When hexagonal La2O3 [P-3m1] is calculated with MS-PBEl (remark: doubtful), the m$_h$* (harmonic average over directions) is 1.849 m_e. We ran PBEsol on ordered YCd$_{0.5}$Mg$_{0.25}$Zn$_{0.25}$AsO [I-42m] and found that its m$_h$* (harmonic average over directions) is 0.378 m_e, its Hill shear modulus is 36.47 GPa, its modulus of elasticity (Hill average) is 94.51 GPa, its highest zone-center phonon frequency of the computed cell is 538.8 cm⁻¹, its Y$_2$CdZnAs$_2$O$_2$–Y$_2$CdMgAs$_2$O$_2$ mixing energy (P-4m2 endmembers as reference) is 1.998 meV atom⁻¹ and its Hill-averaged Poisson ratio is 0.296. When Sr2Pb4O4Br3Cl [P1] is calculated with r²SCAN+rVV10, the m$_h$* (harmonic average over directions) is 2.947 m_e and the SrPb$_2$O$_2$Cl$_2$–SrPb$_2$O$_2$Br$_2$ mixing energy (C2/m endmembers as reference) is 0.828 meV atom⁻¹. We ran mBEEF on ordered Hf$_{0.5}$Zr$_{0.5}$S$_{0.5}$Se$_{1.5}$ [Cm] and found that its m$_h$* (harmonic average over directions) is 0.313 m_e. We ran HISS on Zn2Cd4S5Se [P1] and found that its m$_h$* (harmonic average over directions) is 0.388 m_e and its Zn$_6$S$_5$Se–Cd$_6$S$_5$Se mixing energy (C222 endmembers as reference) is 8.384 meV atom⁻¹. We ran r²SCAN+rVV10 on a nanosheet of ScInS$_3$ [P2$_1$/m] (2 layers) and found that its m$_h$* (harmonic average over directions) is 1.525 m_e. When ordered MgSe$_{0.8}$Te$_{0.2}$ [I-4m2] is calculated with rVV10, the m$_h$* (harmonic average over directions) is 0.723 m_e, the Hill shear modulus is 15.08 GPa, the modulus of elasticity (Hill average) is 40.55 GPa, the second-order elastic constant C$_{11}$ is 69.07 GPa and the second-order elastic constant C$_{12}$ is 24.34 GPa. When Rb$_2$InGaAs$_2$O [Cm] is calculated with r²SCAN (remark: doubtful), the m$_h$* (harmonic average over directions) is 0.406 m_e. We ran r²SCAN on Ga$_4$Al$_2$PSb$_4$As [P1] and found that its m$_h$* (harmonic average over directions) is 0.165 m_e and its Ga$_4$Al$_2$PAs$_5$–Ga$_4$Al$_2$PSb$_5$ mixing energy (R3 endmembers as reference) is 2.793 meV atom⁻¹. When BaI$_4$ [P-1] is calculated with r²SCAN+D3(BJ)-ATM (remark: doubtful), the m$_h$* (harmonic average over directions) is 1.310 m_e. When a sheet of La2SeF2Cl2 [R-3m] (1 layer) is calculated with LDA, the m$_h$* (harmonic average over directions) is 0.586 m_e. We ran PBEsol on ordered Rb$_{0.5}$Li$_{0.5}$Br [Immm] (remark: doubtful) and found that its m$_h$* (harmonic average over directions) is 1.095 m_e. When BaSI [C2/m] is calculated with PBEsol (remark: doubtful), the m$_h$* (harmonic average over directions) is 1.282 m_e. When BeMg$_3$S$_4$ [I-42m] is calculated with HSE06, the m$_h$* (harmonic average over directions) is 0.643 m_e. We ran TASK on a nanosheet of ordered WS$_{1.5}$Te$_{0.5}$ [P2/m] (3 layers) and found that its m$_h$* (harmonic average over directions) is 0.819 m_e. We ran r²SCAN on Al5GaS6 [Cm] and found that its m$_h$* (harmonic average over directions) is 1.158 m_e.